DFT results

Task: estimate the r2SCAN with HSE06's shift result for amorphous Ga37Sn37Zn26 oxide (remark: a learned potential made the glass).
Answer: n(633 nm) 2.003